First-principles data

formula  symmetry  system  functional  lowest optical phonon at the zone centre (negative if imaginary) [cm⁻¹]
C2H4N2S2  P2_1/c, no. 14  external pressure of 2 GPa  rVV10  76.82